formula  space group  system  theory  result
MnFe8Pd3  Pmmm  -  HSE06 hybrid DFT  magnetic moment 2.48 μB per atom
Nb4AlB  P4/mcc  -  HSE06 hybrid DFT  near-Fermi-level density of states (DOS, window half-width ≈ 0.4 eV) 0.441 states/eV per atom
Ca2Pd4Ga3Si  P-4m2  -  HSE06 hybrid DFT  near-Fermi-level density of states (DOS, window half-width ≈ 0.4 eV) 0.342 states/eV per atom
Rb2RhCo2S4  Fmmm  Fe(Co), 1-in-8 replacement  r2SCAN meta-GGA  net spin magnetization integrated over the cell 13 Bohr magnetons; largest local magnetic moment (spin contribution) 2.320 Bohr magnetons